InGa₂AlO₆ (Cm), neutral Ga-site vacancy (V_Ga) (6-fold site), vs. pure elements, 30 atoms/cell / r2SCAN+D4 (remark: doubtful: it includes the strain energy of another functional's geometry) / E_f 9.8 eV
Ga3AsSb2 (Imm2), neutral As vacancy, 30-atom cell, from the pure elements / DFT-PBE / E_f 2.8 eV